Task: estimate the DFT-LDA result for HfTiF8 (space group #3) (remark: doubtful: it includes the strain energy of another functional's geometry).
Answer: formation energy -3.66 eV/atom

Task: estimate the SevenNet-l3i5 (machine-learned potential) result for InCu7O4 (space group #12) (remark: doubtful: it relaxed to a cell whose proportions differ from the given one's by over 8%).
Answer: formation energy -0.46 eV/atom

Task: estimate the MACE-MPA-0 (machine-learned potential) result for Sr2TiZrO6 (space group Fm-3m).
Answer: formation energy -3.32 eV/atom

Task: estimate the DFT (PBEsol) result for TiTa2Nb2N5 (space group I4/mmm).
Answer: formation energy -1.32 eV/atom

Q: What does MACE-MPA-0 (machine-learned potential) give for HfGeSi2N4O2 (space group #1)?
A: The formation energy is -1.51 eV/atom.

Q: What does r2SCAN+rVV10 give for Sn4Ge2Se3Te3 (space group #156) (remark: doubtful: it includes the strain energy of another functional's geometry)?
A: The formation energy is -0.27 eV/atom.

Task: estimate the DFT (PBE) result for Zn4HgSnS6 (space group P-3m1).
Answer: formation energy -0.38 eV/atom

Q: What does DFT (PBEsol) give for TiMoCo6 (space group #187)?
A: The formation energy is -0.18 eV/atom.

Task: estimate the MACE-MPA-0 (machine-learned potential) result for Ga2In2AsSb3 (space group #6).
Answer: formation energy -0.16 eV/atom

Q: What does DFT (PBE) give for TaNiAl2 (space group #139)?
A: The formation energy is -0.11 eV/atom.

Q: What does r2SCAN meta-GGA give for CuAlCl4 (space group #10) (remark: doubtful: it includes the strain energy of another functional's geometry)?
A: The formation energy is -1.30 eV/atom.

Task: estimate the r2SCAN meta-GGA result for NaScW2O8 (space group #82).
Answer: formation energy -2.64 eV/atom

Q: What does PET-OMat-S (machine-learned potential) give for RhCo2Ni (space group #156)?
A: The formation energy is 0.04 eV/atom.

Q: What does revPBE give for Pb2ZrHfO6 (space group #99) (remark: doubtful: it includes the strain energy of another functional's geometry)?
A: The formation energy is -2.34 eV/atom.

Task: estimate the DFT (PBE) result for Pb2SnTiO6 (space group #123).
Answer: formation energy -1.69 eV/atom

Task: estimate the DFT (PBE) result for TiNbCoAl3 (space group #38) (remark: doubtful: it includes the strain energy of another functional's geometry).
Answer: formation energy -0.34 eV/atom